Simulation summary

rhombohedral La5As4Sb (space group R-3m)
functional: SevenNet-l3i5 (machine-learned potential)
volume: 30.7 Å^3/atom

Ti2RuNiBi2 (space group I-42d), on the lattice of Ti2RuNiSb2
functional: HSE12s
computed band-gap energy: 0.48 eV

triclinic Cu4P3Se4 (space group P-1)
functional: M08-SO
computed direct gap Eg,dir: 4.118 eV

YGe2 (space group I4/mmm)
functional: r²SCAN
volume: 21.0 Å^3/atom